Computed values

GGA-PBEsol run on BiK2SbO6 [R3] finished: m_e* = 0.51 m₀
rSCAN run on defect chalcopyrite In2ZnTe4 finished: m_e* = 0.13 m₀
optB88-vdW run on Mo2S3Se [P21/m], sheet, 3 layers (remark: doubtful) finished: m_e* = 0.63 m₀
PBEsol+D3(BJ) run on Ga3AlIn2N6 [Cm] finished: m_e* = 0.14 m₀
GGA-PBEsol run on NbYO4 [P2_1] finished: m_e* = 1.90 m₀
PBEsol+D3(BJ) run on Ca4Te3Se [Pm-3m] finished: m_e* = 0.30 m₀
r2SCAN+rVV10 run on AlGaSc2O6 [R3] finished: m_e* = 0.65 m₀
r2SCAN meta-GGA run on HfGeSnSiO8 [I-4m2] finished: m_e* = 0.29 m₀
GGA-PBEsol run on La2HfZrO7 [Imma] (remark: doubtful) finished: m_e* = 0.94 m₀
DFT-LDA run on Mg2SiSe6S [R3] (remark: doubtful) finished: m_e* = 0.26 m₀
RPBE run on In3AlAg4Te8 [C2] finished: m_e* = 0.06 m₀
GGA-PBE run on Li2NaS3 [Amm2] (remark: doubtful: the gap is so narrow that the bands may be inverted) finished: m_e* = 0.30 m₀
GGA-PBE run on InScN2 [C2/m] (remark: doubtful) finished: m_e* = 0.45 m₀
revPBE run on MnKS2 [C2/c] (remark: doubtful: the gap is so narrow that the bands may be inverted) finished: m_e* = 0.58 m₀
r2SCAN meta-GGA run on TaKO3 [R-3] finished: m_e* = 2.85 m₀ [expt.: TaKO3 (perovskite, Pm-3m): electron mass = 0.8 m_e (density-of-states, Seebeck coefficient)]
r2SCAN+rVV10 run on WMoS4 [Pmmn], sheet, 1 layer finished: m_e* = 0.38 m₀
PBE+D3(BJ) run on Sn4S7Se [Cm] (remark: doubtful) finished: m_e* = 0.37 m₀
rSCAN run on WMoO6 [P4mm] (remark: doubtful) finished: m_e* = 0.26 m₀
optB86b-vdW run on Pt2Ti2GeSi [R3m] finished: m_e* = 0.55 m₀
GGA-PBEsol run on Si5GeN8 [I-4] finished: m_e* = 0.64 m₀
GGA-PBEsol run on Sn2GeSiO8 [I-4] finished: m_e* = 0.21 m₀
DFT-LDA run on Y4SeSTe4 [Imm2] finished: m_e* = 0.90 m₀
r2SCAN meta-GGA run on Sr2HfZrO6 [I4/m] finished: m_e* = 0.68 m₀
r2SCAN meta-GGA run on Al6As2PSb3 [P31m] finished: m_e* = 0.15 m₀